First-principles data

Crystal	Case	Method	Remark	Result
OH-terminated amorphous SiO$_2$ (4.1 OH nm⁻²)	C atom (in a molecule with no bond to the surface; bonded to 2 O and C) of intact adsorbed EtCOOH, adsorbed at an areal density of 0.69/nm²	r2SCAN+rVV10	one small patch, and a learned potential made the glass; the surface is metastable, as it has a lower form	shortest C–O bond 1.22 Å; maximum C–O bond length 1.33 Å; C–C bond length 1.50 Å; perpendicular height above the outermost heavy atom of the adsorbate-free substrate -0.8 Å
OH-terminated amorphous InGaZnO$_4$ (6.9 OH nm⁻²)	C atom (in CO2; bonded to 2 O, and to O of the surface) of reacted CO2 (turned into CHO3 (with OH from the slab, on In and Zn)), adsorbed at an areal density of 0.86/nm²	r2SCAN+rVV10	one small patch, and a learned potential made the glass; the surface is metastable, as it has a lower form; other products may be lower	shortest C–O bond 1.27 Å; maximum C–O bond length 1.28 Å; interatomic distance of the C-O bond (adsorbate to substrate) 1.31 Å; perpendicular height above the outermost heavy atom of the adsorbate-free substrate 0.3 Å